## Y4FeZn3 [P4/mmm], Ga substituting for Zn (14-fold site), 1 in 12
GGA-PBEsol results
N(E) within ~0.4 eV of EF: 1.021 states/eV per atom
spin polarization near the Fermi level: -27.87 %
largest single-site spin moment (m_max): 1.653 μB

## MgHf2C [P6_3/mmc, No. 194], V_Mg (q = 0), 32-atom cell
TM results
N(E) within ~0.4 eV of EF: 0.639 states/eV per atom

## Co7Al12 [P-1, No. 2], Ga_Al (site 4 of 6), 1 in 24
GGA-PBEsol results
N(E) within ~0.4 eV of EF: 0.603 states/eV per atom

## In4N2PAs [R3m], S substituting for N (site 2 of 2), 1 in 8
r2SCAN+SOC results
N(E) within ~0.4 eV of EF: 0.096 states/eV per atom